{"formula": "Cd2HgCl6", "case": "sheet", "xc": "DFT (PBE)", "a-axis lattice constant [Å]": 3.925, "length of lattice vector b [Å]": 20.45, "thickness between the outermost atoms [Å]": 2.921}
{"formula": "Al2GaB3N3P3", "sg": "P-62m", "case": "Pb substituting for Al, 1 in 6", "xc": "PBE+D3(BJ)", "a-axis lattice constant [Å]": 5.536, "unit-cell parameter c [Å]": 6.549, "average distance from the impurity site to the 3 nearest atoms [Å]": 2.100, "relative change in mean atomic volume [%]": 1.105}
{"formula": "L12 MnNi3", "sg": "Pm-3m, #221", "xc": "DFT (PBE)", "a-axis lattice constant [Å]": 3.567, "density [g/cm³]": 8.450, "mean nearest-neighbor separation [Å]": 2.522, "shortest interatomic contact [Å]": 2.522, "measured": "a = 3.58 Å (cP4)"}
{"formula": "A15 Ta3Sb", "xc": "DFT (PBE)", "a-axis lattice constant [Å]": 5.299, "density [g/cm³]": 14.84, "mean nearest-neighbor separation [Å]": 2.728, "average distance from Sb to its 12 nearest neighbors [Å]": 2.962, "measured": "a = 5.26 Å (A15)"}